{"formula": "3R-CuGaO₂", "case": "Nb-for-Ga substitution, 14.3% Nb", "xc": "DFT-PBEsol", "remark": "doubtful: differences from other cells or methods may come from unequal k-meshes, smearings or other settings", "largest local magnetic moment (spin contribution) [μ_B]": 0.905}
{"formula": "SiTe", "sg": "Cmc21", "case": "sheet, 3 layers", "xc": "DFT (LDA)", "electron affinity [eV]": 3.98}
{"formula": "FeCu₈(001) surface", "sg": "I4/mmm", "case": "5.3 Å film", "xc": "DFT-PBEsol", "remark": "not the ground state", "DOS near EF (about ±0.2 eV) [states/eV per atom]": 0.700, "largest local magnetic moment (spin contribution) [μ_B]": 2.987}
{"formula": "TaW3MoN5", "sg": "P3m1", "case": "Cl substituting for N (site 1 of 5), 1 in 20", "xc": "DFT-PBEsol", "substitution energy E_sub [eV]": 5.21}
{"formula": "TiV₂MoO₁₀", "sg": "P4", "case": "neutral vanadium vacancy, 28-atom cell, from the pure elements", "xc": "DFT-HSE06", "remark": "doubtful: it includes the strain energy of another functional's geometry", "formation energy [eV]": 11.13}
{"formula": "U₂Ni₃Al", "sg": "P6₃/mmc", "xc": "DFT (LDA)", "DOS near EF (about ±0.4 eV) [states/eV per atom]": 1.937, "spin polarization near EF [%]": 9.83, "largest local magnetic moment (spin contribution) [μ_B]": 0.476}
{"formula": "BeCdZn2S4", "sg": "R3m", "case": "neutral Cu interstitial, 32-atom cell", "xc": "optPBE-vdW", "calculated widest DOS gap near the Fermi level EF [eV]": 1.227, "calculated energy gap between occupied and unoccupied states [eV]": 0.000}
{"formula": "AgAlO₂", "sg": "I4̄2d", "xc": "MACE-MPA-0 (machine-learned potential)", "formation energy [eV atom⁻¹]": -2.02}
{"formula": "TiHg", "sg": "P4/mmm", "xc": "DFT-r2SCAN", "remark": "doubtful", "net magnetic moment μ [μ_B/atom]": 0.57}
{"formula": "RhNiP(101̄0) surface", "sg": "P6̄2m", "case": "10.2 Å film", "xc": "DFT-HSE06", "calculated band gap [eV]": 0.00}
{"formula": "Hf₄AuC₂P", "sg": "P6̄m2", "xc": "PET-OMAD-S (machine-learned potential)", "bulk modulus B [GPa]": 170}
{"formula": "Ta₂NbC₃", "sg": "P3̄m1", "xc": "MS1", "DOS near EF (about ±0.2 eV) [states/eV per atom]": 0.311}